Computed values

CsRb<sub>2</sub>Ir<sub>3</sub>S<sub>6</sub> (cesium rubidium iridium sulfide) in Cm
functional: r2SCAN+SOC
remark: doubtful: it includes the strain energy of another functional's geometry
ΔH<sub>f</sub>: -0.8 eV atom⁻¹

Zr2InN in R3m
functional: vdW-DF3-opt2
ΔH<sub>f</sub>: -1.2 eV atom⁻¹

MgCa<sub>2</sub>PAs in Cmc2<sub>1</sub>
functional: OFR2
ΔH<sub>f</sub>: -1.2 eV atom⁻¹

FeCu<sub>2</sub>Zn<sub>4</sub> intermetallic in I4/mmm
functional: GGA-PBEsol
ΔH<sub>f</sub>: 0.1 eV atom⁻¹

InTlBr<sub>2</sub>Cl in P1
functional: PET-OMAD-S (machine-learned potential)
ΔH<sub>f</sub>: -0.9 eV atom⁻¹

SrRhAl6 in P4/mmm
functional: WC
ΔH<sub>f</sub>: -0.4 eV atom⁻¹

LaYV2O8 in I-4
functional: SOGGA
ΔH<sub>f</sub>: -3.0 eV atom⁻¹

Nb<sub>2</sub>TaVC<sub>4</sub> (niobium tantalum vanadium carbide) in R-3m
functional: r²SCAN
ΔH<sub>f</sub>: -0.6 eV atom⁻¹

CoSnSi (cobalt tin silicide) in P2<sub>1</sub>/m
functional: r2SCAN-L
remark: doubtful: it includes the strain energy of another functional's geometry
ΔH<sub>f</sub>: 0.0 eV atom⁻¹

HfNbNi in Ima2
functional: r²SCAN
ΔH<sub>f</sub>: -0.3 eV atom⁻¹

Ca2PdN2 in I4/mmm
functional: HSE06
remark: doubtful: it includes the strain energy of another functional's geometry
ΔH<sub>f</sub>: -0.4 eV atom⁻¹

HfZrIn intermetallic in I4mm
functional: r2SCAN+SOC
ΔH<sub>f</sub>: -0.3 eV atom⁻¹

ScAgGa intermetallic in P-6m2
functional: vdW-DF3-opt1
ΔH<sub>f</sub>: -0.5 eV atom⁻¹

Sn3PtS4Se2Te2 in P1
functional: LDA
ΔH<sub>f</sub>: -0.4 eV atom⁻¹

MgNiAl2 in Cmcm
functional: N12
ΔH<sub>f</sub>: -0.4 eV atom⁻¹

BeZnSnSiP4 in I-4
functional: r²SCAN
ΔH<sub>f</sub>: -0.3 eV atom⁻¹

Cd<sub>2</sub>MnI<sub>6</sub> (cadmium manganese iodide) in P-31m
functional: r2SCAN+rVV10
ΔH<sub>f</sub>: -1.0 eV atom⁻¹

Ag<sub>2</sub>GaScS<sub>4</sub> (silver gallium scandium sulfide) in I-4
functional: GGA-PBEsol
ΔH<sub>f</sub>: -0.8 eV atom⁻¹

Ga4As3Sb in R3m
functional: HSE06
ΔH<sub>f</sub>: -0.4 eV atom⁻¹

VOsPt2 in P4/mmm
functional: r2SCAN+rVV10
ΔH<sub>f</sub>: -0.3 eV atom⁻¹

W<sub>2</sub>IrRh intermetallic in Cmmm
functional: LDA
ΔH<sub>f</sub>: -0.3 eV atom⁻¹

HfZrSb (hafnium zirconium antimonide) in C2/c
functional: MACE-MPA-0 (machine-learned potential)
ΔH<sub>f</sub>: -0.5 eV atom⁻¹

Ca<sub>3</sub>Cd<sub>2</sub>Al intermetallic in P4/mmm
functional: PET-MAD-S 1.6 (machine-learned potential)
ΔH<sub>f</sub>: -0.3 eV atom⁻¹

tetragonal Al3Cu3NbTa in #99
functional: mBEEF
ΔH<sub>f</sub>: -0.1 eV atom⁻¹

CaSn<sub>4</sub> intermetallic in I4/mmm
functional: GGA-PBEsol
ΔH<sub>f</sub>: -0.2 eV atom⁻¹

TiCu<sub>2</sub>Ge (titanium copper germanide) in P4/mmm
functional: r²SCAN
ΔH<sub>f</sub>: -0.2 eV atom⁻¹

PbZn3TeSSe2 in Cm
functional: HSE06
ΔH<sub>f</sub>: -0.6 eV atom⁻¹

Nb<sub>6</sub>CN<sub>5</sub> in R32
functional: r²SCAN
ΔH<sub>f</sub>: -1.2 eV atom⁻¹

ZrNbW<sub>2</sub>N<sub>2</sub> (zirconium niobium tungsten nitride) in Amm2
functional: r²SCAN
ΔH<sub>f</sub>: -0.6 eV atom⁻¹

BaPtGe3 in I4mm
functional: r2SCAN+SOC
ΔH<sub>f</sub>: -0.7 eV atom⁻¹

TiAs<sub>2</sub>O<sub>6</sub>H<sub>2</sub> in P-3
functional: SCAN+rVV10
ΔH<sub>f</sub>: -1.6 eV atom⁻¹

CaPtCu<sub>4</sub> intermetallic in P-6m2
functional: PET-OMAD-S (machine-learned potential)
ΔH<sub>f</sub>: -0.3 eV atom⁻¹